{"compound": "the reaction TiCpCl3* → Ti(cyclo[CCHCHCHCH])Cl3* + H* on Si-terminated C54-TiSi2(111) precovered with 8.8 Cl per nm²", "system": "1.36 nm² cell", "method": "harmonic transition-state theory on rev-vdW-DF2", "remark": "this method missed its lab check on clean surfaces' barriers; the surface itself rearranges; the layer rearranges into a lower form than its reference; the barrier may be too high, as the path starts above the reactants' lowest state; counts from the reactant's rearranged layer; the top may be too high, as its layer is in a higher form than the reactant's; the search may have missed a lower arrangement of the layer; may include a further rebuilding of the surface; may be too fast, as any rise to the separated fragments isn't counted", "log10 of the forward rate constant in s⁻¹ at 200 °C": -12.7, "log10 of the forward rate constant in s⁻¹ at 300 °C": -8.3, "log10 of the forward rate constant in s⁻¹ at 400 °C": -5.2}